Calculated properties

| Formula | Functional | Ideal work of separation [J/m²] | Shortest interatomic distance across the interface [Å] | Interfacial dipole [eV] |
|---|---|---|---|---|
| film of R-3 ZnPtF6 (01-12) on P4_2/mnm MgF2 (110) | r2SCAN+rVV10 | 0.331 | 2.07 | 0.167 |